DFT results

1. HfSnSe₂Te₂(100) surface [C2/m], 18.6-Å-thick slab: PBEsol work function Φ 5.28 eV
2. MgZnSiO₄ [Cm], substitutional Ga on the Si site (GaSi) (site 1 of 2), on 1 of 4 sublattice sites: r²SCAN calculated largest energy gap near the Fermi level 2.236 eV, calculated gap between the highest occupied and lowest unoccupied levels 0.182 eV
3. TiRhCu [Cmcm]: r²SCAN enthalpy of formation -0.48 eV per atom
4. BaMgS₂(001) surface [Pnma], 13.8-Å-thick slab: rev-vdW-DF2 (remark: doubtful: the cell's symmetry or starting geometry may have kept it from a lower structure) ionisation energy 5.80 eV
5. LaRuPd₂Al₄ [R3̄m], neutral N at an interstitial site (Nᵢ), 32-atom simulation cell, with respect to the elemental phases: MS0 (remark: doubtful: it includes the strain energy of another functional's geometry) formation energy -1.44 eV
6. SnZnSSe [P3m1], freestanding sheet, 3-layer: LDA (remark: doubtful) ionisation energy 5.02 eV
7. Ti₃Nb₂Ge₃ [P6₃/mcm], substitutional Ta on the Ti site (TaTi), on 1 of 12 sublattice sites: HSE06 (remark: doubtful: it includes the strain energy of another functional's geometry) substitutional energy 0.66 eV
8. PbSi₅Ge₆ [P3m1], substitutional As on the Ge site (AsGe) (site 2 of 6), on 1 of 18 sublattice sites: PBEsol DOS near EF (about ±0.4 eV) 0.212 states/eV per atom
9. Ta₁₅Sc₂Nb₁₃C₁₅ [Cm], two dopants in close proximity: r²SCAN DOS near EF (about ±0.4 eV) 0.401 states/eV per atom, binding energy Eb of the defect pair (negative for attraction) 0.216 eV
10. IST [Immm]: SCAN+rVV10 DOS near EF (about ±0.2 eV) 0.287 states/eV per atom
11. Cr₃GaN [R3̄m], substitutional Si on the Ga site (SiGa), on 1 of 7 sublattice sites: PBEsol substitutional energy -0.42 eV
12. Sr₄Mg₃(101) surface [I4/mmm], 8.1-Å-thick slab: PBEsol surface energy σ 0.53 J/m^2
13. MgV2Pd9 [P4/mmm], neutral Mg vacancy, 48-atom cell: PBEsol DOS near EF (about ±0.4 eV) 0.955 states/eV per atom, total spin moment per cell 0.004 Bohr magnetons, largest single-site spin moment (m_max) 0.065 Bohr magnetons
14. In₄Ga₃PAs₆ [P1], neutral As interstitial (Asᵢ), 28-atom simulation cell, with respect to the elemental phases: HSE06 (remark: doubtful: it includes the strain energy of another functional's geometry) formation energy 2.97 eV
15. SrMoNiP2 [I-4m2], (100) surface, 3.9 Å film: r²SCAN ionisation energy 4.00 eV
16. stannite Cu2HgGeS4 [I-42m], Pd substituting for Hg, 1 in 4: PBEsol (remark: doubtful: the moment doesn't fit the electron count, so bands are partly filled on this k-mesh) total spin moment per cell 0.594 Bohr magnetons, largest single-site spin moment (m_max) 0.163 Bohr magnetons